Calculated properties

short-circuited CoSi2(001)/Hf0.5Zr0.5O2(001)/CoSi2(001) capacitor with a ferroelectric Pca2_1 film and Si-terminated electrodes, 8 cation planes thick, ordered alloy, fluorite-type CoSi2 strained to fit the film, abrupt single-domain model, polarization counted from cubic fluorite, with 1/2 N added for each outermost cation at its top interface, polarized away from the top interface
functional: PBEsol with a finer k-mesh on r2SCAN+rVV10 geometries
remark: not checked against measurements; the electrode is strained by up to 5.1%; includes any change in the interface's reconstruction
nitridation energy of the stoichiometric interface (relative to N2 at 0 K, uncorrected): -1.64 eV per N added